## Al₃Ta₅ (space group Cmmm, no. 65), substitutional In impurity at the Al site (next to 4 Al and 8 Ta), 1 in 12
r2SCAN results
mean density of states in a window of roughly ±0.4 eV centred on EF: 0.554 states/eV per atom

## In3GaN4 (space group R-3m)
r2SCAN results
atomic volume: 11.9 Å³/atom